Calculated properties

V5Ru2 (C2/m) by r2SCAN → formation energy per atom -0.36 eV per atom
ZrV<sub>3</sub>Mo<sub>2</sub>N<sub>6</sub> (P3m1, #156) by mBEEF (remark: doubtful: it includes the strain energy of another functional's geometry) → formation energy per atom -0.85 eV per atom
Ta3Pt4 (I4/mmm) by WC (remark: doubtful: it includes the strain energy of another functional's geometry) → formation energy per atom -0.67 eV per atom
UCu<sub>2</sub>P<sub>2</sub> (P-3m1, #164) by r2SCAN (remark: doubtful: it includes the strain energy of another functional's geometry) → formation energy per atom -0.72 eV per atom
Mg<sub>3</sub>Ni<sub>2</sub>PdGa<sub>3</sub> (P-6, #174) by HSE06 (remark: doubtful: it includes the strain energy of another functional's geometry) → formation energy per atom -0.44 eV per atom
PtAuAl<sub>2</sub> (P2<sub>1</sub>/c, #14) by LDA (remark: doubtful: it includes the strain energy of another functional's geometry) → formation energy per atom -0.73 eV per atom
InGa<sub>5</sub>NP<sub>4</sub>As (R3, #146) by r2SCAN → formation energy per atom -0.40 eV per atom
In3NSb2 (I-4m2) by PBEsol → formation energy per atom 0.22 eV per atom
La2WO6 (P21/c) by r2SCAN+rVV10 (remark: doubtful: it includes the strain energy of another functional's geometry) → formation energy per atom -3.24 eV per atom [measured: La2WO6 (phase not stated): formation enthalpy -2807 kJ/mol]
V<sub>2</sub>OF<sub>4</sub> (C2/c, #15) by r2SCAN+rVV10 → formation energy per atom -3.13 eV per atom
Sc<sub>2</sub>Pt<sub>4</sub>AlSi (Amm2, #38) by mBEEF (remark: doubtful: it includes the strain energy of another functional's geometry) → formation energy per atom -1.26 eV per atom
Nb<sub>2</sub>Sn<sub>3</sub>S<sub>10</sub> (C2/m, #12), two-dimensional structure, number of layers: 1 by rVV10 → formation energy per atom -0.64 eV per atom